Computed values

We ran r²SCAN+rVV10 with HSE06 band edges on P42/mnm CrO2(100) on Pm-3m Mg3NF3(100) (remark: this method failed a lab check: a barrier's change between two metals on one substrate) and found that its electron barrier is 3.82 eV and its hole barrier is 1.67 eV.
We ran r²SCAN+rVV10 on a film of cubic SrTiO₃(100) on cubic Ge(100) and found that its shortest distance across is 1.99 Å and its interface dipole is -0.670 eV.
When chalcopyrite MgGeAs₂(100) on a monoclinic Ba₂ZnO₃(001) substrate is calculated with r²SCAN+rVV10 with HSE06 band edges, the valence offset (film less substrate) is 2.69 eV and the conduction offset (film less substrate) is -0.268 eV.
When Re(0001) bonded to Si-terminated La₂SiO₅(010) (X1 oxyorthosilicate type) is calculated with r²SCAN+rVV10 (remark: this method failed a lab check: a work of adhesion's change between two substrates), the work of separation is 1.11 J/m², the work of adhesion (at most twice the metal's surface energy) is 1.11 J/m² and the contact angle is 131 degrees.
When a film of cubic Mo₃Ge(111) on cubic Sr₃SnO(111), coincidence cell 4 is calculated with r²SCAN+rVV10, the work of separation is 2.72 J/m², the shortest distance across is 2.92 Å and the contact potential is 1.32 eV.
We ran r²SCAN+rVV10 on Pnnm RuSb2(010) on R3m InGaZnO4(11-20) and found that its work of separation is 0.773 J/m², its shortest distance across is 1.98 Å and its interface dipole is 0.549 eV.
When cubic BAs(110) on a monoclinic BiScO₃(010) substrate, coincidence cell 2 is calculated with r²SCAN+rVV10 with HSE06 band edges, the valence offset (film less substrate) is 2.75 eV and the conduction offset (film less substrate) is 0.917 eV.
We ran r²SCAN+rVV10 on a film of cubic CaS(100) on orthorhombic Sr₂Ta₂O₇(010) and found that its work of separation is 0.635 J/m², its shortest distance across is 2.41 Å and its interface dipole is -0.240 eV.